First-principles data

With LDA+U, we obtain for B1 Cd1 Cl2 Cs1 O3 Zn1 (R3) (remark: doubtful: it includes the strain energy of another functional's geometry) a ΔE_mix vs. R32 CsZn2BO3Cl2 and R32 CsCd2BO3Cl2 of -1.083 meV atom⁻¹.